Calculated properties

[r2SCAN] Ca-Ir-Ga-Al compound CaIrGaAl (Cmc21): unscreened plasma energy of the conduction electrons = 4.72 eV, lowest unscreened intraband plasma energy over electric-field directions = 2.46 eV, lowest-energy plasmon = 14.39 eV, −ε1/ε2 at 633 nm = 0.83, solar energy absorption of an opaque layer = 41 %, VLT (10 nm film) = 43 %
[r2SCAN] Cr-Rh-Ga compound CrRh3Ga2 (Cmmm): average volume per atom = 13.6 Å3/atom